Calculated properties

## Ce2W2N5H (Amm2, #38)
r²SCAN results
Bader partial charge averaged over Ce sites: 1.94 e
Bader partial charge averaged over W sites: 2.27 e
Bader partial charge averaged over N sites: -1.57 e
Bader partial charge averaged over H sites: -0.59 e

## Sr3In2Sn3 (Cmcm, #63)
r²SCAN results
nearest-neighbour bond length d(In–Sn): 2.98 Å
nearest-neighbour bond length d(Sr–Sn): 3.36 Å

## Ba2GdNpO6 (Fm-3m)
r2SCAN shifted to the HSE06 gap results
refractive index extrapolated to infinite wavelength: 1.98
optical permittivity ε_opt: 3.93
refractive index n (λ = 589 nm): 2.02
Abbe number: 35
lowest photon energy with direct absorption coefficient α_dir ≥ 1 μm⁻¹: 3.53 eV
calculated offset of the absorption onset above the band gap: 0.48 eV

## Pa(PO4)F2 (Pmmn, #59)
r2SCAN+rVV10 results
mass per unit volume: 4.38 g/cm³